{"compound": "Ba₅Bi₃O", "space_group": "Fmmm, No. 69", "method": "HSE", "magnetic moment per atom [Bohr magnetons per atom]": 0.00}
{"compound": "LaCoNiAs₂", "space_group": "I4̄m2, No. 119", "method": "r²SCAN", "magnetic moment per atom [Bohr magnetons per atom]": 0.00}
{"compound": "Bi2Se3", "space_group": "R-3m", "method": "HSE06+D3", "magnetic moment per atom [Bohr magnetons per atom]": 0.00}
{"compound": "Sr", "space_group": "Fm-3m", "method": "r²SCAN", "magnetic moment per atom [Bohr magnetons per atom]": 0.00}
{"compound": "Ba₂O", "space_group": "P4/nmm, No. 129", "method": "rev-vdW-DF2", "magnetic moment per atom [Bohr magnetons per atom]": 0.00}
{"compound": "CuZn₃InS₅", "space_group": "P1, No. 1", "method": "r²SCAN", "magnetic moment per atom [Bohr magnetons per atom]": 0.00}
{"compound": "Pb₂As₃O₆Br", "space_group": "P2₁/m, No. 11", "method": "r²SCAN+rVV10", "magnetic moment per atom [Bohr magnetons per atom]": 0.00}
{"compound": "Nd6C3F2", "space_group": "C2/m", "method": "HSE", "remark": "4f moments left out", "magnetic moment per atom [Bohr magnetons per atom]": 0.00}
{"compound": "LiYPtSn", "space_group": "F4̄3m, No. 216", "method": "r²SCAN+rVV10", "magnetic moment per atom [Bohr magnetons per atom]": 0.00}
{"compound": "ThSi2-type BaGe₂", "method": "r²SCAN", "magnetic moment per atom [Bohr magnetons per atom]": 0.00}
{"compound": "scheelite-type LuAsO₄", "method": "r²SCAN", "magnetic moment per atom [Bohr magnetons per atom]": 0.00}
{"compound": "YbNi₂", "space_group": "Fd3̄m, No. 227", "method": "r²SCAN", "magnetic moment per atom [Bohr magnetons per atom]": 0.21}
{"compound": "CuBe2GaSe4", "space_group": "I-42m", "method": "r²SCAN+rVV10", "magnetic moment per atom [Bohr magnetons per atom]": 0.00}
{"compound": "CoFeS₄", "space_group": "P2₁/c, No. 14", "method": "r²SCAN", "magnetic moment per atom [Bohr magnetons per atom]": 0.17}
{"compound": "PbHfO₃", "space_group": "R3̄, No. 148", "method": "HSE06+D3", "magnetic moment per atom [Bohr magnetons per atom]": 0.00}
{"compound": "Y₂Co₃Al₉", "space_group": "Cmcm, No. 63", "method": "r²SCAN", "magnetic moment per atom [Bohr magnetons per atom]": 0.00}
{"compound": "Bi₂InO₄F", "space_group": "C2/m, No. 12", "method": "HSE", "magnetic moment per atom [Bohr magnetons per atom]": 0.00}
{"compound": "Nb₄ZnSi", "space_group": "P4/mcc, No. 124", "method": "r²SCAN", "magnetic moment per atom [Bohr magnetons per atom]": 0.00}
{"compound": "KV₂Te₃", "space_group": "P2₁/m, No. 11", "method": "r²SCAN+rVV10", "remark": "the magnetic order is undecided", "magnetic moment per atom [Bohr magnetons per atom]": 0.83}
{"compound": "CaLa₂In₃", "space_group": "P4/mmm, No. 123", "method": "r²SCAN", "magnetic moment per atom [Bohr magnetons per atom]": 0.00}
{"compound": "Ba₂PtAl", "space_group": "R3m, No. 160", "method": "GGA-PBEsol", "magnetic moment per atom [Bohr magnetons per atom]": 0.00}
{"compound": "Sc₆GeS₅", "space_group": "C2/m, No. 12", "method": "r²SCAN", "magnetic moment per atom [Bohr magnetons per atom]": 0.00}
{"compound": "AuHg", "space_group": "P6₃/mmc, No. 194", "method": "r²SCAN", "magnetic moment per atom [Bohr magnetons per atom]": 0.00}
{"compound": "La₃YTi₄O₁₄", "space_group": "R3̄m, No. 166", "method": "r²SCAN", "magnetic moment per atom [Bohr magnetons per atom]": 0.00}
{"compound": "Ga₂V₃O₈", "space_group": "C2/c, No. 15", "method": "r²SCAN+U", "remark": "the magnetic order is undecided", "magnetic moment per atom [Bohr magnetons per atom]": 0.08}
{"compound": "SiO2", "space_group": "P212121", "method": "r²SCAN", "magnetic moment per atom [Bohr magnetons per atom]": 0.00}
{"compound": "Hf₂ON₂", "space_group": "P1, No. 1", "method": "r²SCANh", "magnetic moment per atom [Bohr magnetons per atom]": 0.00}
{"compound": "Ba₅La₃Te₈", "space_group": "R3̄m, No. 166", "method": "r²SCAN+rVV10", "magnetic moment per atom [Bohr magnetons per atom]": 0.00}
{"compound": "Ni2Bi3", "space_group": "R-3c", "method": "r²SCAN", "magnetic moment per atom [Bohr magnetons per atom]": 0.00}
{"compound": "Na₂HgSiTe₄", "space_group": "I4̄2m, No. 121", "method": "r²SCAN", "magnetic moment per atom [Bohr magnetons per atom]": 0.00}
{"compound": "FeTiSbO₆", "space_group": "P4₂nm, No. 102", "method": "r²SCAN+U+rVV10", "magnetic moment per atom [Bohr magnetons per atom]": 0.00}
{"compound": "CeOs₂RhB₂", "space_group": "Cmmm, No. 65", "method": "r²SCAN", "remark": "the magnetic order is undecided", "magnetic moment per atom [Bohr magnetons per atom]": 0.07}